First-principles data

DFT-PBEsol gives rhombohedral NaCs₄NBr₂ (#166) a volume per atom of 36 Å^3/atom.
r2SCAN+D3(BJ) predicts that orthorhombic CsRb₂MgBr₅ (#71) (-0.75% biaxial strain in the (100) plane) has a volume per atom of 36 Å^3/atom.
OFR2 gives infinite-layer CaCuO₂ a volume per atom of 12 Å^3/atom.
SCAN+rVV10 gives NbCu5 (F-43m) a volume per atom of 12 Å^3/atom.